crystal; symmetry; system; theory; remark; result
SnRu2Mg2; -; (100) slab, film thickness ~10 Å, plane indexed on the ordered lattice, Ag replacing the outermost Mg atoms; DFT-HSE06; -; "spin polarisation near the Fermi level -13.32 %; largest spin moment on one atom 1.780 μB"
TiBr2Cl; Ama2, No. 40; -; rVV10; doubtful; spin polarisation near the Fermi level 23.06 %
VHf2Ba3O9; P-3m1, No. 164; neutral native vanadium interstitial, supercell size: 30 atoms; DFT-PBEsol; -; "spin polarisation near the Fermi level 67.63 %; net spin moment of the cell 6 μB; largest spin moment on one atom 1.951 μB"
Ir2FeCr; Pmm2, No. 25; neutral Cr vacancy, supercell size: 32 atoms; DFT-r2SCAN; doubtful; "spin polarisation near the Fermi level 13.71 %; net spin moment of the cell 21.9 μB; largest spin moment on one atom 2.751 μB"
Ba3CaIr2O9; P-3m1; neutral O vacancy (next to 1 Ir), 30-atom cell; DFT-HSE06; -; "spin polarisation near the Fermi level -97.94 %; net spin moment of the cell 8 μB; largest spin moment on one atom 1.222 μB"
L10 RhV; -; Ru-on-vanadium substitution, substitution level 1/16; TM; -; "spin polarisation near the Fermi level 1.69 %; net spin moment of the cell 1.003 μB; largest spin moment on one atom 0.601 μB"
Ni5Cu2; C2/m, No. 12; -; DFT-PBEsol; -; "spin polarisation near the Fermi level -46.84 %; largest spin moment on one atom 0.514 μB"
(100)-oriented Cu4Ni4Pt surface; I4/mmm, No. 139; 3.8-Å-thick slab; DFT-HSE06; doubtful; spin polarisation near the Fermi level -14.19 %
HfPtNi4; F-43m; Co substituting for Pt, 1 in 4; DFT-r2SCAN; -; "spin polarisation near the Fermi level -35.37 %; net spin moment of the cell 6.431 μB; largest spin moment on one atom 1.892 μB"
(111)-oriented Ga2Ti6C surface; Fm-3m, No. 225; 14.0-Å-thick slab; DFT-r2SCAN; doubtful; spin polarisation near the Fermi level -25.48 %
Nb3ReSe8; Cm; sheet, 2 layers; r²SCAN+D3(BJ); -; spin polarisation near the Fermi level -62.14 %
VCa6O8; Fm-3m, No. 225; -; OFR2; -; "spin polarisation near the Fermi level 99.97 %; largest spin moment on one atom 0.967 μB"